Simulation summary

hexagonal La2O3 (P-3m1), N on O's site next to N on O's site, charge -1, spin 1/2, on the O site with 6 La at a mean 2.73 Å and the O site with 4 La at a mean 2.39 Å, about Cs symmetry, nucleus: La with 6 O at 2.37 to 2.86 Å and 1 N at 2.39 Å, 5.08 Å from the atom with the most spin
functional: HSE06
remark: this charge is never the stable one; the isotropic part lacks core polarization
A_iso(¹³⁹La): 21.7 MHz
¹³⁹La dipolar hyperfine term A_dip (A∥ = A_iso + 2A_dip): 1.69 MHz